- AlCl₃ on Al/Co-terminated CoAl(110) with 6.6 preadsorbed CO per nm², simulation cell of 0.91 nm² in the surface plane: rev-vdW-DF2 (remark: the layer rearranges into a higher form than its reference, and a lower one may exist) minimum adsorbate–surface Al–Co distance 2.32 Å, shortest bond from adsorbate Al to surface Al 3.08 Å, minimum adsorbate–surface Cl–Al distance 2.63 Å, minimum adsorbate–surface Cl–Co distance 2.46 Å, max. Al-Cl bond length (adsorbate) 2.28 Å